First-principles data

According to HSE06, V_O near the a-HfO2/a-Al2O3 interface (0.9 Å into the amorphous Al2O3 from interface 1, at a site bonded to 2 Al + 1 Hf) (remark: one site in one model; a metastable level; this method missed its lab check) has a transition level above valence band of amorphous HfO2 (+1/0) of 3.37 eV, a transition level below conduction band of amorphous HfO2 (+1/0) of 2.19 eV, a transition level above valence band of amorphous Al2O3 (+1/0) of 3.48 eV and a transition level below conduction band of amorphous Al2O3 (+1/0) of 1.95 eV.
According to r2SCAN, an O monovacancy next to 2 La substituted for 2 Hf near the interface of amorphous SiO2 capped with amorphous HfO2 (1.2 Å into the amorphous HfO2 from interface 1) (remark: one site in one model; one charge is only metastable; the glass itself may hold the carrier; the same calculation in HSE06 missed its lab check) has a transition level above valence band of amorphous HfO2 (-1/-2) of 4.74 eV.